Computed values

Q: What does r²SCAN give for the O_i-O_i associate in m-HfO2 (charge -2, atom: Hf with 9 O at 2.06 to 2.74 Å, 2.1 Å from the defect)?
A: The QTAIM atomic charge of Hf in the ground state is 2.63 e and the defect-induced change in the Bader charge on hafnium is -0.02 e.